First-principles data

Within PBEsol, WCo<sub>4</sub>Pt (F-43m) is found to have a density of states within about 0.4 eV of the Fermi energy of 1.445 states/eV per atom, a spin polarization near E<sub>F</sub> of -43.82 % and a highest spin moment of any atom of 0.705 μ_B.

MnNi<sub>5</sub> (Amm2) was studied in LDA, where its density of states within about 0.4 eV of the Fermi energy equals 1.536 states/eV per atom, its spin polarization near E<sub>F</sub> equals -18.75 % and its highest spin moment of any atom equals 2.805 μ_B.

Within MACE-MPA-0 (machine-learned potential), RhSiS (P2<sub>1</sub>/c) is found to have an E<sub>form</sub> of -0.57 eV atom⁻¹.

Within SOGGA, Fe<sub>2</sub>KSe<sub>2</sub> (I4/mmm) (remark: doubtful: it includes the strain energy of another functional's geometry) is found to have an E<sub>form</sub> of -0.46 eV atom⁻¹.

Within r2SCAN, Ir<sub>2</sub>Co<sub>3</sub> (I4/mmm) is found to have a net spin moment of 1.29 μB/atom.

SrCuSi2 (Cmcm) was studied in HSE06, where its computed band gap E<sub>g</sub> equals 0.00 eV.

AuAg (R-3m) was studied in vdW-DF3-opt1, where its E<sub>form</sub> equals -0.05 eV atom⁻¹. As measured, Ag0.5Au0.5 (alloy, Fm-3m) has a formation enthalpy of -0.95 kcal/mol (solid solution).

Within PBEsol, LaPdAlGa (Amm2) (superlattice with 1/1 periodicity) is found to have a density of states within about 0.4 eV of the Fermi energy of 0.724 states/eV per atom.

ordered KBr<sub>0.5</sub>Cl<sub>0.5</sub> (P4/nmm) (superlattice with 2/2 periodicity) was studied in PET-OMat-S (machine-learned potential), where its volume equals 35.2 Å^3/atom.

CuNi (P-6m2) (superlattice with 1/1 periodicity) was studied in PBEsol+DMFT, where its largest local d moment surviving at long times in the paramagnet equals 0.264 μ_B, its max. d-shell μ<sub>inst</sub> equals 1.002 μ_B and its ratio of the quasiparticle effective mass to the band mass equals 2.011.

A nanosheet of LaFI<sub>2</sub> (bilayer, one layer rotated by 180°, I directly above La) was studied in TASK, where its computed smallest direct gap equals 3.800 eV.

Within r²SCAN+rVV10, SnZnSSe (P3m1) is found to have an E<sub>form</sub> of -0.57 eV atom⁻¹.

Within HISS, ordered Mg<sub>0.5</sub>Zn<sub>0.5</sub>S (P3m1) (superlattice with 1/1 periodicity) is found to have an electron effective mass m* of 0.23 m₀.

Sc<sub>4</sub>Ag<sub>2</sub>MgCu (Amm2) (superlattice with 1/1 periodicity) was studied in AM05, where its density of states within about 0.4 eV of the Fermi energy equals 0.991 states/eV per atom.

HfFeZn<sub>2</sub>Ag<sub>2</sub> (P-4m2) (superlattice with 2/2 periodicity) was studied in PBEsol+DMFT, where its computed band gap E<sub>g</sub> equals 0.00 eV.

Within vdW-DF2, Fr<sub>2</sub>PtH<sub>2</sub> (I4/mmm) is found to have a volume of 30.4 Å^3/atom.